Computed values

| Crystal | Space group | System | Functional | Remark | Formation energy per atom [eV/atom] | lab value |
|---|---|---|---|---|---|---|
| monoclinic MgCd2Zn2HgO6 | Cm | - | SevenNet-l3i5 (machine-learned potential) | - | -1.25 | - |
| rhombohedral SnSb2Te4 | R-3m | - | LDA | - | -0.17 | formation enthalpy -143.6 kJ/mol (298 K, EMF measurements) |
| CuCdSn2O6 | R3 | - | SevenNet-0 (machine-learned potential) | - | -1.27 | - |
| tetragonal AgTcO4 | I41/a | - | LDA | - | -1.38 | - |
| HfZr2Se5Te | Cm | sheet, 1 layer | PBE | doubtful: it includes the strain energy of another functional's geometry | -1.31 | - |
| monoclinic Co10Ag3Pd | Pm | - | MACE-MPA-0 (machine-learned potential) | - | 0.23 | - |
| FeCoNi | Imm2 | - | PBEsol | - | 0.01 | - |
| monoclinic TiNb2TaO8 | Pm | - | r²SCAN | - | -2.97 | - |
| monoclinic VMo3Te2S6 | Pm | - | vdW-DF-cx | doubtful: it includes the strain energy of another functional's geometry | -0.77 | - |
| orthorhombic PbSnO2 | Pmma | - | revTPSS | doubtful: it includes the strain energy of another functional's geometry | -1.30 | - |
| antifluorite Li2Se | Fm-3m | - | PBEsol+D3(BJ) | - | -1.33 | formation enthalpy -425.9 kJ/mol (298.15 K, bomb calorimetry) |
| trigonal In4Se3S | P3m1 | - | optB86b-vdW | doubtful: it includes the strain energy of another functional's geometry | -0.51 | - |